{"compound": "BaNiAs2O7", "space_group": "P-1", "method": "r²SCAN+U", "volume [Å³/atom]": 14}
{"compound": "Hf7Pt8AlGe8", "space_group": "F-43m, no. 216", "method": "DFT (r2SCAN)", "magnetic moment [μB/atom]": 0.0}
{"compound": "AgF", "space_group": "P6_3/mmc, no. 194", "system": "ion: F, by: vacancy, directions: 3", "method": "r²SCAN (on a learned potential's structures, which DFT didn't relax again where its forces were small, with any size correction from that potential's own relaxations)", "migration barrier for F by vacancies in all three directions [eV]": 0.66}
{"compound": "LiBiO3", "space_group": "R3c", "method": "DFT (r2SCAN)", "computed band gap [eV]": 1.1, "measured": "LiBiO3 (Pccn): optical gap = 1.8 eV (diffuse reflectance)"}
{"compound": "Tl2ZnO2", "space_group": "C2/c, no. 15", "method": "DFT (r2SCAN)", "density [g/cm³]": 8.31, "cohesive energy [eV/atom]": 3.19}
{"compound": "Ba7Ta8O24", "space_group": "I4/mmm, no. 139", "method": "DFT (r2SCAN)", "volume [Å³/atom]": 14}
{"compound": "K2NiSb2", "space_group": "Cmcm", "method": "DFT (r2SCAN)", "electronic permittivity by r2SCAN": 10.86}
{"compound": "CuAlSi2As4", "space_group": "P-42m", "method": "r²SCAN+rVV10", "magnetic moment [μB/atom]": 0.0}